Computed values

compound & case & functional & remark & result \\
\hline
bare Cu2O (111) substrate & Si atom (in C6H16NSi; bonded to 2 H and N, and to O and Cu of the surface) of reacted SiH3(NiPr2) (split into C6H16NSi (on Cu and O) and H (on Cu)), coverage 0.81 per nm² & HSE06 ΔSCF on r2SCAN+rVV10 geometries & not checked against measurements; another termination may be more stable; the surface is metastable, as it has a lower form; includes a rearrangement of the slab; other products may be lower & Si 2p3/2 photoelectron binding-energy shift ΔE_b, taking Si bonded to 3 H and N in gaseous SiH3(NiPr2) as zero 0.43 eV \\
α-cristobalite SiO2 (101) with silanol number α_OH = 4.9 nm⁻² (single silanols) & Si atom (in C4H13N2OSi; bonded to O and 2 N, and to O of the surface) of the adsorbed product of the step O-SiH(NMe2)2* + H2O2 → O-Si(NMe2)2(OH)* + H2O (earlier: SiH(NMe2)3 binds at O-H and loses NMe2 as HNMe2), coverage 0.61 per nm² & HSE06 ΔSCF on r2SCAN+rVV10 geometries & not checked against measurements; the product may have lower forms & ΔE_B(Si 2p3/2) vs. gas-phase SiH(NMe2)3 Si bonded to H and 3 N 1.62 eV \\
clean (100) facet of the cubic polymorph of TaN (distorted structure) & Si atom (bonded to 4 O, and to N of the surface) of intact adsorbed Si(OEt)4, coverage 0.65 per nm² & r2SCAN ΔSCF on r2SCAN+rVV10 geometries & not checked against measurements; the thin slab distorts; the surface is metastable, as it has a lower form; the slab is probably too thin, so it may be 0.4 eV off; the hole is probably overscreened in this small cell & core-level Si 2p3/2 binding-energy shift (relative to Si bonded to 4 O in gaseous Si(OEt)4, after adding the adsorbate-free surface's work function) -1.02 eV; final-state (screening) part of the Si 2p3/2 shift (relative to Si bonded to 4 O in gaseous Si(OEt)4, after adding the adsorbate-free surface's work function) -2.54 eV \\
p(2×2) asymmetric-dimer reconstruction of clean Si(100) & Si atom (in Cl2Si; bonded to 2 Cl, and to 2 Si of the surface) of the adsorbed product of the step SiCl3* → SiCl2* + Cl* (earlier: Si2Cl6 dissociates at its bond to SiCl3; SiCl3 = trichlorosilyl), coverage 0.85 per nm² & HSE06 ΔSCF on r2SCAN+rVV10 geometries & not checked against measurements; the product may have lower forms & BE(Si 2p3/2) − BE(Si 2p3/2, Si bonded to 3 Cl and Si in Si2Cl6 gas) -2.99 eV \\
bare β-Ga2O3(010) & Si atom (bonded to 2 N and 2 C) of intact adsorbed SiMe2(NMe2)2, coverage 0.73 per nm² & HSE06 ΔSCF on r2SCAN+rVV10 geometries & not checked against measurements; the surface is metastable, as it has a lower form; at best metastable, as a reacted form is lower & Si 2p3/2 BE shift vs. Si bonded to 2 N and 2 C in Me2Si(NMe2)2(g) 2.16 eV \\
hydroxylated (0001) surface of wurtzite ZnO with 5.6 bridging OH groups per nm² & Si atom (in H8NSi3; bonded to 2 H and N, and to O of the surface; Si-N 1.76 Å, Si-surface O 1.69 Å) of reacted trisilylamine (split into H8NSi3 (on O and Zn) and H (on Zn)), coverage 0.92 per nm² & r2SCAN ΔSCF on r2SCAN+rVV10 geometries & not checked against measurements; the slab has an unscreened polarization field; other products may be lower & Si 2p3/2 photoelectron binding-energy shift ΔE_b, taking Si bonded to 3 H and N in gaseous SiH3(NSi2H6) as zero -2.18 eV; ΔE_i of the Si 2p3/2 level w.r.t. Si bonded to 3 H and N in gaseous SiH3(NSi2H6) -0.73 eV; ΔE_FS for Si 2p3/2 relative to Si bonded to 3 H and N in gaseous SiH3(NSi2H6) -1.45 eV \\
gaseous trichlorosilane (SiHCl3) & Si atom (bonded to H and 3 Cl), isolated molecule & CCSD(T) with a fixed core hole on r2SCAN+rVV10 geometries & - & ΔE_B(Si 2p3/2) relative to Si bound to 4 H in SiH4(g) 2.36 eV \\
hydroxylated (-111) facet of m-HfO2 bearing 2.3 terminal and 2.3 bridging OH groups plus 2.3 adsorbed H2O per nm² & Si atom (bonded to 3 C and Cl) of intact adsorbed SiMe3Cl, coverage 0.76 per nm² & r2SCAN ΔSCF on r2SCAN+rVV10 geometries & not checked against measurements & Si 2p3/2 XPS chemical shift vs. Si bonded to 3 C and one Cl in gas-phase TMCS -0.37 eV; initial-state Si 2p3/2 binding energy shift vs. Si bonded to 3 C and Cl in gas-phase SiMe3Cl 0.60 eV; screening part of the silicon 2p3/2 chemical shift, ref. Si bound to 3 C and Cl in gaseous TMCS -0.97 eV \\